First-principles data

r2SCAN+U gives monoclinic MnAlO(PO4) (P21/c, #14) (at 600 K) a phonon thermal conductivity along the a axis of 2.3 W/m·K, a lattice thermal conductivity along [010] of 2.7 W/m·K and a LTC along the c-axis of 3.0 W/m·K.
r²SCAN predicts that monoclinic InGa3O6 (Cm, #8) (at 300 K) has a κph of 4.0 W/m·K, an isotopically pure lattice thermal conductivity of 4.0 W/m·K, a lattice thermal conductivity at a grain size of 100 nm of 3.1 W/m·K, a lattice thermal diffusivity (D_lat) of 1.5 mm²/s, a heat capacity at constant volume (Cv) of 2.68 MJ/(m³ K) and a heat-capacity-weighted relative anharmonic linewidth (% of phonon frequency) of 2.8.
r²SCAN predicts that Li2O2 (P-6m2) (at 300 K) has a phonon thermal conductivity along the a axis of 5.1 W/m·K, a lattice thermal conductivity along [010] of 5.1 W/m·K and a LTC along the c-axis of 9.0 W/m·K.
r²SCAN predicts that β-RuP4 (at 300 K) has a phonon thermal conductivity along the a axis of 28 W/m·K, a lattice thermal conductivity along [010] of 28 W/m·K and a LTC along the c-axis of 27 W/m·K.